Calculations on the etch step (*Si)GeCl3 + Cl2(g) → *SiCl + GeCl4(g) (Cl2 breaking the last Ge-Si back bond) on Si(111) capped by a monolayer of H, one on each topmost Si (1.15 nm² supercell) with r2SCAN+rVV10 (remark: not checked against measurements) yield an adsorption energy before reaction (negative if bound) of -0.27 eV and a reaction energy (from the separated reactants to the separated products) of -2.64 eV.
Calculations on the etch step (*Ge)2(*SiH)GeH + Cl2(g) → (*Ge)(*SiH)GeHCl + *GeCl (Cl2 breaking the Ge-Ge back bond) on Si0.5Ge0.5(100)-(2×1), with one H on each dimer atom (1.22 nm² supercell) with RPBE//r2SCAN+rVV10 (remark: not checked against measurements; one random arrangement of the alloy) yield an adsorption energy before reaction (negative if bound) of 0.07 eV and a reaction energy (from the separated reactants to the product) of -1.04 eV.
With rev-vdW-DF2//r2SCAN+rVV10, we obtain for the reaction H(g) + CH3* → CH4(g) (abstraction by a radical) at a surface C atom on (000-1)-oriented 4H-SiC with an otherwise H-saturated surface (an adjacent C capped with H, A_cell = 0.98 nm²) (remark: not checked against measurements) an adsorption energy before reaction (negative if bound) of -0.02 eV, a reaction energy (from the separated reactants to the separated products) of -1.01 eV, a reaction energy (from the separated reactants to the adsorbed products, before desorption) of -1.15 eV and a desorption energy of the gaseous product of 0.15 eV.
With r2SCAN+rVV10, we obtain for the reaction O-Hf(OMe)3* + H2S → O-Hf(OMe)2(SH)* + MeOH (co-reactant's ligand exchange; following O-H* + Hf(OMe)4 → O-Hf(OMe)3* + MeOH; the grafted Hf is bonded to one O and one OH of the surface) on silanol-terminated SiO2(101) in the α-cristobalite structure, αOH = 4.9 OH/nm² (single silanols only) (1.63 nm² supercell) (remark: not checked against measurements) an adsorption energy before reaction (negative if bound) of -0.48 eV, a reaction energy (from the separated reactants to the separated products) of 0.30 eV, a reaction energy (from the separated reactants to the adsorbed products, before desorption) of -0.59 eV and a desorption energy of the gaseous product of 0.89 eV.
With rev-vdW-DF2//r2SCAN+rVV10, we obtain for the reaction AlCl3(g) + H* → AlCl2* + HCl(g) (exchange with a surface group; the molecule's Cl atom bonds to the surface group's H atom, and the rest of the molecule stays on the surface) at a surface Al atom on H-covered AlN(0001) (H on three top atoms in four, 1.00 nm² cell) (remark: not checked against measurements) an adsorption energy before reaction (negative if bound) of -2.79 eV, a reaction energy (from the separated reactants to the separated products) of -0.39 eV, a reaction energy (from the separated reactants to the adsorbed products, before desorption) of -0.69 eV and a desorption energy of the gaseous product of 0.29 eV.
Calculations on the reaction Ru(chd)(CO)3 → Ru(chd)(CO)2* + CO (neutral ligand's displacement; chd = 1,3-cyclohexadiene) on hydroxylated m-HfO2(-111) (2.3 terminal OH nm⁻², 2.3 bridging OH nm⁻²) (1.31 nm² supercell) with ωB97M-V//r2SCAN+rVV10 (remark: not checked against measurements) yield an adsorption energy before reaction (negative if bound) of -1.01 eV, a reaction energy (from the separated reactants to the separated products) of 0.08 eV, a reaction energy (from the separated reactants to the separated products, at the best site found) of -0.07 eV, a reaction energy (from the separated reactants to the adsorbed products, before desorption) of -0.12 eV and a desorption energy of the gaseous product of 0.20 eV.
With HSE06-D3(BJ)//r2SCAN+rVV10, we obtain for the etch step HBr(g) → Br (on 1 Ga) + H (on 1 As) (HBr splitting its H-Br bond, starting over Ga and As) on adsorbate-free GaAs(110) (cell area 1.35 nm²) (remark: not checked against measurements) an adsorption energy before reaction (negative if bound) of -0.46 eV, a reaction energy (from the separated reactants to the product) of -1.33 eV and an energy of the same dissociation (from the separated reactants to its lowest product found, which may be bonded otherwise than in the equation) of -1.56 eV.
With ωB97M-V//r2SCAN+rVV10 with a CCSD(T) cluster correction, we obtain for the reaction O-H* + SiMe3(NMe2) → O-SiMe3* + HNMe2 (first ligand exchange) on Ge(100)-(2×1), with one OH and one H on each dimer, and every OH on the same side of the row (1.28 nm² cell) (remark: not checked against measurements) an adsorption energy before reaction (negative if bound) of -0.81 eV, a reaction energy (from the separated reactants to the separated products) of -0.96 eV, a reaction energy (from the separated reactants to the adsorbed products, before desorption) of -1.31 eV and a desorption energy of the gaseous product of 0.35 eV.
Calculations on the etch step HCl(g) → Cl (on 1 Si) + H (on 1 N) (HCl splitting its H-Cl bond, starting over Si and N) on clean β-Si3N4(0001) surface (cell area 1.50 nm²) with HSE06-D3(BJ)//r2SCAN+rVV10 (remark: not checked against measurements; the surface is metastable, as it has a lower form) yield an adsorption energy before reaction (negative if bound) of -0.80 eV and a reaction energy (from the separated reactants to the product) of -3.72 eV.